Simulation summary

r2SCAN predicts that Cr2TaWN4 [P3] (remark: doubtful: it includes the strain energy of another functional's geometry) has a configurational energy (P3m1 ordering taken as zero) of -47.43 meV atom⁻¹.

PET-OMat-S (machine-learned potential) predicts that ordered Hf1.5Zr0.5InC [P-3m1] (ordering with P-3m1 symmetry, 0% of pairs unlike) has a configurational energy (P3m1 ordering taken as zero) of 0.113 meV atom⁻¹.

vdW-DF-C09 gives ordered Hf0.25Zr0.75P [P-6m2] (remark: doubtful: it includes the strain energy of another functional's geometry) a configurational energy (P3m1 ordering taken as zero) of 0.031 meV atom⁻¹.

OFR2 predicts that Zr3NbGa2C2 [P-3m1] (ordering with P-3m1 symmetry, 17% of pairs unlike) (remark: doubtful: it includes the strain energy of another functional's geometry) has a configurational energy (P3m1 ordering taken as zero) of -0.189 meV atom⁻¹.

optPBE-vdW predicts that ordered Hf0.75Zr0.25Sb0.5As0.5 [P-3m1] (ordering with P-3m1 symmetry, 5% of pairs unlike) (remark: doubtful: it includes the strain energy of another functional's geometry) has a configurational energy (P3m1 ordering taken as zero) of 1.280 meV atom⁻¹.

MACE-MPA-0 (machine-learned potential) gives Zr3NbAl2C2 [P-3m1] (P-3m1 order with 0% unlike pairs) a configurational energy (P3m1 ordering taken as zero) of 6.743 meV atom⁻¹.